Calculated properties

| Crystal | Symmetry | Case | Theory | Remark | Result | measured |
|---|---|---|---|---|---|---|
| NiFe2Ru | P4/mmm, #123 | +3% uniaxial strain along [001] | DFT (PBEsol) | - | lattice constant a 2.949 Å; lattice constant c 5.353 Å; density 9.683 g/cm³; mean distance to the nearest neighbour 2.454 Å; shortest distance from Ru to its first shell of neighbours 2.529 Å; longest distance from Ru to its first shell of neighbours 2.676 Å | - |
| wurtzite GaSb | P6_3mc, #186 | - | DFT (PBE) | - | lattice constant a 4.381 Å; lattice constant c 7.220 Å; density 5.300 g/cm³; mean distance to the nearest neighbour 2.688 Å; shortest distance from Ga to its first shell of neighbours 2.688 Å; longest distance from Ga to its first shell of neighbours 2.700 Å | GaSb (cubic, F-43m): density = 5.613 g/cm³ (298 K) |
| TaBaTe3 | P6_3/mmc, #194 | at 1.5 GPa | DFT (PBEsol) | - | lattice constant a 7.566 Å; lattice constant c 6.033 Å; density 7.784 g/cm³; mean distance to the nearest neighbour 2.957 Å; shortest distance from Ba to its first shell of neighbours 3.633 Å; longest distance from Ba to its first shell of neighbours 3.787 Å | - |
| AlAuCuPd | F-43m, #216 | at 5 GPa | DFT (PBEsol) | - | lattice constant a 6.094 Å; density 11.56 g/cm³; mean distance to the nearest neighbour 2.639 Å; mean distance from the Al site to its 8 nearest neighbours 2.639 Å | - |
| CuGaRbN2 | P-4m2, #115 | +1% uniaxial strain along [001] | DFT-LDA | - | lattice constant a 3.645 Å; lattice constant c 6.226 Å; density 4.955 g/cm³; mean distance to the nearest neighbour 2.182 Å; shortest distance from Ga to its first shell of neighbours 1.994 Å; longest distance from Ga to its first shell of neighbours 1.994 Å | - |
| HfSiO4 | Cmmm, #65 | at 3 GPa | DFT (PBEsol) | doubtful | lattice constant a 6.341 Å; lattice constant b 6.500 Å; mean distance from the Hf site to its 6 nearest neighbours 2.053 Å | - |
| BiInAu10 | C2, #5 | - | DFT (PBEsol) | - | lattice constant a 10.11 Å; lattice constant b 5.031 Å; lattice constant c 9.106 Å; density 17.27 g/cm³; mean distance to the nearest neighbour 2.876 Å; β of the conventional cell 107.8 ° | - |
| Ga2MoSc | Pmm2, #25 | +1% biaxial strain in the (001) plane | DFT (PBEsol) | - | lattice constant a 2.886 Å; lattice constant b 4.537 Å; lattice constant c 5.172 Å; density 6.874 g/cm³; mean distance to the nearest neighbour 2.779 Å; shortest distance from Ga to its first shell of neighbours 2.736 Å | - |
| In7P5As2 | R3m, #160 | - | DFT (PBE) | - | lattice constant a 4.261 Å; lattice constant c 73.03 Å; density 4.809 g/cm³; mean distance to the nearest neighbour 2.596 Å; shortest distance from As to its first shell of neighbours 2.638 Å; longest distance from As to its first shell of neighbours 2.673 Å | - |
| tetragonal BaO2 | - | -2% biaxial strain in the (110) plane | DFT (PBE) | - | lattice constant a 3.822 Å; lattice constant c 6.785 Å; density 5.676 g/cm³; mean distance to the nearest neighbour 1.877 Å; shortest distance from Ba to its first shell of neighbours 2.646 Å; longest distance from Ba to its first shell of neighbours 2.848 Å | unstrained BaO2 (C11, I4/mmm): a = 3.79 Å; unstrained BaO2 (tetragonal, I4/mmm): density = 5.43 g/cm³ |
| SnTiS4 | P-3m1, #164 | +1.6% biaxial strain in the (0001) plane | PBE+D3(BJ) | - | lattice constant a 3.587 Å; lattice constant c 11.23 Å; density 3.911 g/cm³; mean distance to the nearest neighbour 2.512 Å; shortest distance from Ti to its first shell of neighbours 2.463 Å; longest distance from Ti to its first shell of neighbours 2.463 Å | - |
| Zn2NaGe2 | I4/mmm, #139 | -1% uniaxial strain along [001] | DFT (PBEsol) | - | lattice constant a 4.185 Å; lattice constant c 10.60 Å; density 5.347 g/cm³; mean distance to the nearest neighbour 2.630 Å; shortest distance from Na to its first shell of neighbours 3.200 Å; longest distance from Na to its first shell of neighbours 3.377 Å | - |